We ran PET-OMAD-S+D3(BJ) (machine-learned potential) on Sn<sub>2</sub>N<sub>2</sub>BrI [Pmm2] and found that its formation energy is -0.31 eV per atom.
We ran DFT (r2SCAN) on MgTl<sub>2</sub>CdF<sub>6</sub> [P4/mmm] (at 6 GPa) and found that its volume is 14.4 Å³ per atom.